DFT results

At the transition-state theory on rev-vdW-DF2//r2SCAN+rVV10 level, the reaction Si2H6(g) → SiH3* + SiH3* (dissociative adsorption) at two bonded surface atoms (bare Si and bare Si) on Si(110) surface with all other surface sites capped by H (cell cross-section 1.25 nm² parallel to the surface) (remark: r2SCAN+rVV10 missed its lab check on barriers) shows a log10 k (s⁻¹) for barrier crossing from the adsorbed state, 800 °C of 10.6 and a log10 k (s⁻¹) for barrier crossing from the adsorbed state, 1000 °C of 10.9.